- Mg<sub>6</sub>MnS<sub>8</sub> (Fm-3m): r²SCAN largest atomic moment 3.12 μB, magnetisation 0.00 T, lead of parallel spins over the best other order -6 meV per magnetic atom